{"compound": "Bi₂O₂Se", "space_group": "I4/mmm, #139", "system": "+1.5% biaxial strain in the (110) plane", "method": "DFT-r2SCAN", "lowest optical phonon frequency at Γ (imaginary shown as negative) [cm^-1]": -34.86}
{"compound": "PtRhIn₂", "space_group": "P4/mmm, #123", "method": "DFT-HSE06", "lowest optical phonon frequency at Γ (imaginary shown as negative) [cm^-1]": 90.72}
{"compound": "ordered Al₀.₅Ga₀.₅NbSb", "space_group": "P4̄m2, #115", "method": "DFT-HSE06", "lowest optical phonon frequency at Γ (imaginary shown as negative) [cm^-1]": 101.3}
{"compound": "ordered Cd₀.₂₅Zn₀.₇₅O", "space_group": "R3m, #160", "system": "-2.4% biaxial strain in the (11-20) plane", "method": "DFT-HSE06", "lowest optical phonon frequency at Γ (imaginary shown as negative) [cm^-1]": 42.09}
{"compound": "LaNi₅Al₂", "space_group": "I4/mmm, #139", "method": "DFT-r2SCAN", "lowest optical phonon frequency at Γ (imaginary shown as negative) [cm^-1]": 77.07}
{"compound": "WAlO4", "space_group": "Cmmm", "system": "+1.2% biaxial strain in the (010) plane", "method": "DFT-PBEsol", "lowest optical phonon frequency at Γ (imaginary shown as negative) [cm^-1]": 163.8}
{"compound": "KGaSe₂", "space_group": "I4/mcm, #140", "system": "on the lattice of KGaPo2", "method": "HISS", "lowest optical phonon frequency at Γ (imaginary shown as negative) [cm^-1]": -50.74}
{"compound": "Ca2HgI4", "space_group": "R-3m", "method": "vdW-DF2", "lowest optical phonon frequency at Γ (imaginary shown as negative) [cm^-1]": 14.71}
{"compound": "Ba₂Ta₂Se₂OF₂", "space_group": "I4/mmm, #139", "system": "on the lattice of Ba2V2Se2OF2", "method": "DFT-PBEsol", "remark": "doubtful: it relaxed to a cell whose proportions differ from the given one's by over 8%", "lowest optical phonon frequency at Γ (imaginary shown as negative) [cm^-1]": -83.23}
{"compound": "H₄SnP₂F₂", "space_group": "C2/m, #12", "method": "DFT (LDA)", "lowest optical phonon frequency at Γ (imaginary shown as negative) [cm^-1]": 32.46}
{"compound": "YScSi₂", "space_group": "Amm2, #38", "system": "on the lattice of YScGe2", "method": "SevenNet-0 (machine-learned potential)", "lowest optical phonon frequency at Γ (imaginary shown as negative) [cm^-1]": 101.5}
{"compound": "MnCo₄Ga₃", "space_group": "R3̄m, #166", "system": "-3.6% biaxial strain in the (0001) plane, other dimensions held", "method": "DFT-PBEsol", "lowest optical phonon frequency at Γ (imaginary shown as negative) [cm^-1]": 154.8}
{"compound": "Li₅HBr₃F", "space_group": "Cm, #8", "method": "DFT-r2SCAN", "lowest optical phonon frequency at Γ (imaginary shown as negative) [cm^-1]": -346.9, "mean clamped-ion dielectric constant": 2.640, "static refractive index n(0) averaged over directions": 1.625}
{"compound": "CaCdHgF₆", "space_group": "Imm2, #44", "system": "on the lattice of SrCaHgF6", "method": "DFT-PBEsol", "lowest optical phonon frequency at Γ (imaginary shown as negative) [cm^-1]": 41.81, "mean clamped-ion dielectric constant": 2.962, "static refractive index n(0) averaged over directions": 1.721}
{"compound": "TaW₂B₆", "space_group": "R3̄m, #166", "system": "-1.5% uniaxial strain along [11-20]", "method": "PET-OMAD-S (machine-learned potential)", "lowest optical phonon frequency at Γ (imaginary shown as negative) [cm^-1]": 89.36}
{"compound": "ordered Zn₀.₄Cd₀.₆S₀.₄Te₀.₆", "space_group": "Imm2, #44", "method": "DFT-r2SCAN", "lowest optical phonon frequency at Γ (imaginary shown as negative) [cm^-1]": 36.76}